Simulation summary

formula, system, functional, remark, "core-level O 1s binding energy (from the vacuum level of the adsorbate-free surface, calibrated to one measured line) [eV]", core-level O 1s binding-energy shift (relative to the substrate's own line) [eV], initial-state part of the O 1s shift (relative to the substrate's own line) [eV], final-state (screening) part of the O 1s shift (relative to the substrate's own line) [eV]
α-cristobalite SiO2(101) with 4.9 single silanols per nm², "O atom (in C2H8AlHfO3; bonded to H, Al and Hf) of the adsorbed product of the step Hf-O-H* + AlMe3 → Hf-O-AlMe2* + CH4 (earlier: HfCl4 binds at O-H and loses Cl as HCl, then H2O replaces the grafted group's Cl with OH, releasing HCl (three times)), coverage 0.61 per nm²", r2SCAN ΔSCF on r2SCAN+rVV10 geometries, "its lab check passed, but had no case like this; the product may have lower forms", 538.82, 0.85, 0.63, 0.22